| compound | symmetry | theory | rms displacement along one axis at 298 K (Ca) [Å] | rms displacement along one axis at 298 K (Mg) [Å] | rms displacement along one axis at 298 K (V) [Å] | rms displacement along one axis at 298 K (O) [Å] | rms displacement along one axis at 298 K (F) [Å] |
|---|---|---|---|---|---|---|---|
| monoclinic CaFMgO4V | C2/c, monoclinic | DFT (r2SCAN) | 0.121 | 0.082 | 0.071 | 0.099 | 0.096 |